First-principles data

## CrMnAgCl6 (P-31c, no. 163)
HSE results
calculated electronic band gap: 2.80 eV

## Ba7RhB6O18 (R-3, no. 148)
HSE results
calculated electronic band gap: 1.76 eV